Simulation summary

Calculations on ZrPdZn in Immm with r²SCAN yield an interband ε2 (3 eV) of 14 and an interband ε2 (5 eV) of 8.6. Calculations on Ti4IrN2 in Cmcm with r²SCAN yield an interband ε2 (0.5 eV) of 57, an interband ε2 (0.75 eV) of 46, an interband ε2 (1 eV) of 26, an interband ε2 (1.25 eV) of 28, an interband ε2 (1.5 eV) of 27 and an interband ε2 (2 eV) of 26. Calculations on Ta5Ir4Au in P4/mmm with r²SCAN yield an interband ε2 (3 eV) of 20 and an interband ε2 (5 eV) of 13. With r²SCAN, we obtain for Cu₂IrIn in P4/mmm, tetragonal an interband ε2 (3 eV) of 14 and an interband ε2 (5 eV) of 7.9.